DFT results

1. uncharged 180° domain wall in an SnS-type monolayer of GeSe, at +4% strain along the armchair axis with the other axis held, started between two rows, two walls per 10 cells: DFT-PBEsol (remark: not checked against measurements; the wall may be at a saddle, and functionals differ widely) wall line energy γ$_{DW}$ (negative values indicate a preference for stripes) 62.28 meV/Å, wall width from the steepest gradient between rows 6.2 Å, maximum polar displacement within a domain as a fraction of the single-domain value 0.98